DFT results

the aqueous cleavage of the Si-H bond of SiH(SiH3)2-H (a cluster model of silicon) by HF2⁻, 1 further explicit water, etchant at 1 mol/L, associative path by r²SCAN-D4/SMD//B3LYP-D4 (remark: this method missed its lab check; no saddle was found, so a constrained structure stands in for it; with so few waters the separated reactants lie too high, so the etchant seems too reactive) -> free energy of the Si–H cleavage/H-transfer transition state TS2 at 25 °C relative to the reactants at infinite separation 73.2 kJ mol⁻¹
unmodified anatase TiO2(001), etch step CF3I(g) → CF3 (on 1 O and 1 Ti) + I (on 1 Ti), with the surface's Ti-O parted (CF3I breaking its C-I bond), 1.28 nm² surface cell by transition-state theory on RPBE//r²SCAN+rVV10 (remark: not checked against measurements; the surface is metastable, as it has a lower form) -> log10 of the pseudo-first-order rate constant in s⁻¹ per free site, from the gas at 1 Torr and 250 °C -14.4, log10 of the pseudo-first-order rate constant in s⁻¹ per free site, from the gas at 1 Torr and 600 °C -7.8, log10 of the unimolecular rate constant in s⁻¹ at 25 °C, adsorbed state to transition state -19.1, log10 of the unimolecular rate constant in s⁻¹ at 250 °C, adsorbed state to transition state -5.4, log10 of the unimolecular rate constant in s⁻¹ at 600 °C, adsorbed state to transition state 1.8
a-In-Zn-O (cation ratio In:Zn = 1:2), O atom (of a hydroxyl; neighbours Zn at 1.97 Å (which has 4 O), Zn at 2.13 Å (5 O), In at 2.41 Å (6 O); H at 0.972 Å; 0.97 Å from the defect) at interstitial H (charge -1; as a hydroxyl; nearest metals Zn at 2.5 Å, Zn at 2.5 Å, In at 2.7 Å, In at 2.9 Å and Zn at 3.0 Å) by HSE06 ΔSCF on r²SCAN geometries (remark: a learned potential made the glass; it may ionize in a larger cell; metals trap two of the electrons, and in HSE06 such forms are almost never as stable as charge +1; includes a lasting rearrangement of the glass; without the cell's charged background, about 0.2 eV higher per unit of positive charge) -> O 1s binding energy relative to the average for oxygen in the defect-free film 2.05 eV
the reaction Ni(EtCp)2* → Ni(EtCp)* + (EtCp)* on Ni(111) by RPBE//rev-vdW-DF2 (remark: only an estimate, as no saddle converged; the reactant is unbound in this method, so this means little) -> E_a from the adsorbed reactant 1.02 eV
alpha-Si3N4, Sn substitutional on Si, 6c site, 4-fold coordinated by nitrogen, average site–N distance 1.74 Å by hybrid DFT (HSE06) -> minimum Sn–N interatomic distance in charge state -4 2.09 Å, off-center displacement of Sn (charge state -4) 0.51 Å
V_O + NH complex near the a-HfO2/a-Al2O3 interface, 0.1 Å into the a-Al2O3 from interface 1 by hybrid DFT (HSE06) (remark: one site in one model; the passivant doesn't stay bonded at the defect) -> net spin magnetic moment in charge state -2 0.00 μB
amorphous In-Ga-Zn-O (In:Ga:Zn = 2:3:1), In atom (bonded to 5 O; to 6 O without the defect; 2.46 Å from the defect) at an O vacancy (charge +2; the missing O was bonded to 2 In and 2 Ga; nearest metals Ga at 2.4 Å, In at 2.5 Å, Ga at 2.6 Å, In at 2.9 Å and In at 3.6 Å) by DFT (r2SCAN) (remark: such values missed their lab check, which had only other elements; a learned potential made the glass) -> C_Q(¹¹⁵In) 182 MHz, η_Q 0.89
reaction Al(C2H5)2(dmap)* → Al(C2H5)(dmap)* + C2H5* on Al/Cu-terminated η2-CuAl(001) (axes b < c < a), dmap: 1-dimethylamino-2-propoxide by r²SCAN+rVV10//rev-vdW-DF2 (remark: this method puts whole depositions too far uphill) -> ΔE_rxn (species adsorbed separately) -0.06 eV
monoclinic ZrO2 [P2_1/c, no. 14], complex of a Ge substitutional on Zr and a Ta substitutional on Zr, charge 0, spin 1/2, about C1 symmetry, nucleus: Zr with 7 O at 2.05 to 2.28 Å, 3.65 Å from the atom with the most spin by PBEsol on HSE06 geometries (remark: not checked against measurements; this charge is never the stable one) -> ⁹¹Zr quadrupole coupling constant C_Q -19.8 MHz
SiHCl2 adsorbate on the Si-terminated (111) surface of CoSi2 precovered with 3.4 C₂H₅C₅H₄ per nm², surface cell area 1.49 nm² by optB88-vdW//rev-vdW-DF2 (remark: the same calculation in rev-vdW-DF2 missed its lab check on clean surfaces; the layer has a lower arrangement that the search missed; the clean surface's cell may differ in width) -> change in adsorption energy relative to the clean surface (positive = weaker binding) 0.18 eV
WS2, tungsten recoil atom, 2H stacking, CN = 6 (S), 150-atom cell, 0 K, cell parameters from r2SCAN+rVV10, launched about 3° from a bond line, towards the bonded atom, 3° off the nearest bond, 130° to c, miss distance 0.1 Å from the S atom 2.4 Å in front, one MD trajectory, 27.1 eV PKA by r²SCAN molecular dynamics -> displacement of the primary knock-on atom from its lattice site at 93.78 fs 3.17 Å, displacement of the primary knock-on atom from its lattice site at 142.21 fs 3.83 Å, displacement of the primary knock-on atom from its lattice site at 213.3 fs 4.42 Å, displacement of the primary knock-on atom from its lattice site at 316.9 fs 4.38 Å, displacement of the primary knock-on atom from its lattice site at 474.34 fs 3.81 Å, displacement of the primary knock-on atom from its lattice site at 707.9 fs 3.13 Å
single Al adatom on clean MgO(100) by r²SCAN+rVV10 -> nearest-neighbour distance to O at the saddle point for the most facile hop 2.41 Å, elevation above the unadsorbed surface's outermost atom at the activated state of the easiest hop 2.05 Å, QTAIM (Bader) charge at the saddle point of the lowest-barrier hop 0.06 e, absolute value of the Hirshfeld-projected spin moment on the adatom, easiest-hop TS 0.54 μB
reaction Rh(acac)(CO)2(g) + 1/2 CH3OH(g) → Rh(s) + Hacac(g) + 1/2 HCHO(g) + 2 CO(g), Hacac: acetylacetone (enol), acac: acetylacetonate by optB88-vdW//rev-vdW-DF2 (remark: this method missed its lab check, putting depositions too far uphill) -> ZPE-uncorrected reaction energy (electronic energies only) 1.69 eV, Gibbs free energy of reaction at 200 °C and 1 bar partial pressure of each gas 0.12 eV, Gibbs free energy of reaction at 300 °C and 1 bar partial pressure of each gas -0.17 eV, Gibbs free energy of reaction at 400 °C and 1 bar partial pressure of each gas -0.45 eV
substitutional B on the Ti site in amorphous Ti47N33O20, sample mean, one value per site by DFT (r2SCAN) (remark: not checked against measurements; a learned potential made the glass; only 2 sites gave a value; sites were chosen for an easy hop of the host's atom) -> migration barrier into a neighboring Ti vacancy 0.61 eV
lone Cr ad-atom on Ag(111) by transition-state theory on RPBE with r²SCAN+rVV10's prefactor (remark: the same calculation in r2SCAN+rVV10 missed its lab check on barriers; only a scale, as the barrier is under 3 kT) -> site-to-site jump frequency per path along the easiest direction at 25 °C 4.1e+11 s⁻¹, site-to-site jump frequency per path along the easiest direction at 100 °C 5.4e+11 s⁻¹, site-to-site jump frequency per path along the easiest direction at 250 °C 7.4e+11 s⁻¹, site-to-site jump frequency per path along the easiest direction at 400 °C 8.8e+11 s⁻¹
HfO2 (orthorhombic, Pbcn, non-polar) with 3.12% of the O sites left vacant without charge compensation, lattice-matched to the (001) plane of the polar phase at -2% biaxial strain, in its own lowest-energy orientation, Hf32O62 supercell by r²SCAN+rVV10 (remark: not checked against measurements) -> shortest pseudocubic lattice parameter 4.915 Å, intermediate pseudo-cubic cell parameter 5.126 Å, length of the longest pseudocubic cell edge 5.692 Å
NiAl(110)/O-terminated α-quartz SiO2(0001) coincidence interface with W substituted on Ni sites, solute on an Ni site, 0.8 Å from the interface, 1.74 nm²/solute, 15:8 matched surface cells, rotated 30°, SiO2 strained by 2.9%/0.8% by DFT (r2SCAN) (remark: not checked against measurements; an idealized interface, with no sites tried inside the SiO2; the partner has distorted) -> E_seg vs. substitutional solute in bulk NiAl (E_seg < 0: segregation favored) -0.75 eV
amorphous In-Ga-Zn-O (In:Ga:Zn = 1:3:6), O atom (bonded to 2 Ga and 1 Zn; 3.26 Å from the defect) at an O vacancy (charge 0; the missing O was bonded to 1 In, 1 Ga and 2 Zn; nearest metals In at 1.6 Å, Ga at 1.9 Å, Zn at 2.1 Å, Zn at 2.1 Å and Zn at 3.5 Å) by HSE06 on r²SCAN geometries (remark: such values missed their lab check; a learned potential made the glass) -> ¹⁷O quadrupolar coupling constant C_Q 4.37 MHz
C-type Y2O3, complex of a Si substitutional on Y and a Zr substitutional on Y, charge +1, spin 1/2, on the Y site with 6 O at a mean 2.28 Å and the Y site with 6 O at a mean 2.28 Å, about C1 symmetry, nucleus: O with 1 Si at 1.66 Å, 2 Y at 2.49 to 2.66 Å and 1 Zr at 2.76 Å, 2.76 Å from the atom with the most spin by hybrid DFT (HSE06) (remark: this charge is never the stable one) -> ¹⁷O A-tensor eigenvalue of smallest magnitude -36.6 MHz, oxygen-17 hyperfine interaction tensor eigenvalue with the middle absolute value -37.2 MHz, ¹⁷O principal hyperfine coupling constant (largest in magnitude) -43.6 MHz, core-polarisation term of the isotropic ¹⁷O HFCC 0.85 MHz
Pd in place of one Ni atom 1.4 Å below the Al-terminated NiAl(100) surface by BEEF-vdW on rescaled rev-vdW-DF2 geometries (remark: the same calculation in rev-vdW-DF2 missed its lab check on pure metals; the clean slab may be magnetic) -> E_f(Pd_Ni) vs. solid Pd and FM bulk Ni -0.14 eV
free-standing (100) slab of tetragonal (P42/nmc) Hf0.5Zr0.5O2 with 8 cation layers, indexed using lattice parameters 3.6, 3.6 and 5.2 Å, alternating planes of hafnium and zirconium, uptake of 3 NH3 per 37 Å² cell on each face by one-shot HSE06 on r²SCAN+rVV10 orbitals and geometries (remark: not checked against measurements) -> surface energy σ (mean of both faces, relative to the crystal and free NH3 at 0 K) 0.35 J/m², total energy referenced to the bulk monoclinic (P21/c) crystal and isolated NH3 molecules at T = 0 K 226.3 meV per cation, parent-crystal ΔE vs. bulk monoclinic (P21/c) 125.5 meV per cation
F-terminated α-Al2O3(0001) (10.2 F/nm²), reaction Al* + TMEDA(g) → Al(TMEDA)* (TMEDA = tetramethylethylenediamine) at a top Al atom (originally bonded to 3 F and 3 O), rebuilt surface geometry, in-plane cell area 1.37 nm² by RPBE//r²SCAN+rVV10 (remark: not checked against measurements; the surface has many rebuilt forms, and lower ones may exist) -> reaction energy of the ligand's uptake -0.20 eV
the gas-phase dissociation MgCp(NHtBu)⁻ → MgCp⁻ + NHtBu by ωB97M-V//ωB97X-D3(BJ) (remark: not checked against measurements; the ion is at best metastable) -> ΔE of dissociation at 0 K 2.20 eV
product complex of the gas-phase protolysis W((CH3)3CN)2(N(CH3)2)2 + HCOOH → W((CH3)3CN)2(N(CH3)2)(HCOO) + HN(CH3)2, singlet state by PBE0-D3(BJ)//ωB97X-D3(BJ) (remark: not checked against measurements) -> H_rel (298 K, separated reactants as zero) -98.5 kJ mol⁻¹
amorphous In-Ga-Zn-O (In:Ga:Zn = 2:1:2), O atom (bonded to 1 In, 1 Ga and 1 Zn; 2.76 Å from the defect) at an O vacancy (charge +2; the missing O was bonded to 1 In, 1 Ga and 1 Zn; nearest metals Ga at 1.9 Å, Zn at 2.0 Å, In at 2.6 Å, Ga at 3.3 Å and Ga at 3.3 Å) by HSE06 on r²SCAN geometries (remark: such values missed their lab check; a learned potential made the glass; includes a lasting rearrangement of the glass) -> ¹⁷O quadrupolar coupling constant C_Q 5.27 MHz
diamond cubic Si, complex of a substitutional Ga dopant and Cr at an interstitial site, charge 0, spin 5/2, about C3v symmetry, nucleus: Si with 3 Si at 2.34 to 2.39 Å, 1 Ga at 2.47 Å and 1 Cr at 2.74 Å, 2.74 Å from the atom with the most spin, mean of 3 alike by PBEsol on HSE06 geometries -> atomic spin population (Voronoi partitioning) 0.077 electrons
amorphous In-Zn oxide (In:Zn = 1:5), Zn atom (bonded to 4 O; 3.78 Å from the defect) at an O vacancy (charge +2; the missing O was bonded to 1 In and 3 Zn; nearest metals Zn at 1.7 Å, Zn at 1.9 Å, Zn at 2.5 Å, In at 2.7 Å and Zn at 3.3 Å) by LAK on r²SCAN geometries (remark: such values missed their lab check; a learned potential made the glass; includes a lasting rearrangement of the glass) -> C_Q(⁶⁷Zn) -11.4 MHz
interstitial hydrogen near the Si2N2O/Si(001) heterointerface, depth 5.6 Å in Si (interface 1), bonded to 2 Si in charge state +1 and to 1 Si in charge state -1 by DFT (r2SCAN) (remark: one site in one model; a metastable level in HSE06; the same calculation in HSE06 missed its lab check) -> E(+1/0) − E_V, with E_V of Si 0.63 eV
ferroelectric orthorhombic HfO2, Mg substitutional on Hf, M_tot = 1 μ_B at q = -1, M_tot = 0 μ_B at q = -2 by HISS (remark: one charge is never the lowest (negative U); such values missed their lab check) -> Franck–Condon relaxation energy in charge state -1 after a vertical transition from charge state -2 1.50 eV, Huang–Rhys factor S for relaxation in charge state -1 from the geometry of charge state -2 43, ħΩ (charge -1, -1/-2 configuration coordinate) 31 meV, Franck–Condon relaxation energy in charge state -2 after a vertical transition from charge state -1 1.56 eV, Huang–Rhys factor S for relaxation in charge state -2 from the geometry of charge state -1 40, ħΩ (charge -2, -1/-2 configuration coordinate) 34 meV
aqueous [Pt(SO4)(OH)2(H2O)3], octahedral, singlet, ligand bound by 1 sulfuryl O; ligand, in any protonation state: sulfate by ωB97M-V/SMD//B3LYP-D4 with 12 explicit outer waters -> net intrinsic atomic orbital charge of the outer-sphere water molecules 0.25 e
interstitial H in amorphous Ga2O3, mean over sites by HISS + transition-state theory with r²SCAN prefactors (remark: a learned potential made the glass; not checked against measurements; in r2SCAN it would probably ionise first at some sites) -> log10(k/s⁻¹) of the lowest-barrier metal-to-metal H hop at 100 °C, q = -1 0.2
excess Sc atom dissolved in fluorosilicate glass (SiOF) at 7% F, cell average, taking the minimum-energy configuration from each cell by DFT (r2SCAN) (remark: not checked against measurements; the glass is a bond-switching model) -> transition level ε(3+/2+) measured from the VBM 1.44 eV, transition level ε(2+/+) measured from the VBM 2.24 eV, transition level ε(+/0) measured from the VBM 4.94 eV